compound & case & theory & cell volume normalized per cation site [Å3] \\
\hline
rocksalt (RS) Al$_{0.75}$Sc$_{0.25}$N supercell with substitutional doping of 2.08 Mg per 100 cations and 2.08 O per 100 anions & stress-free, one quasi-random Al35Sc12MgN47O cell & r2SCAN+rVV10 & 18.18 \\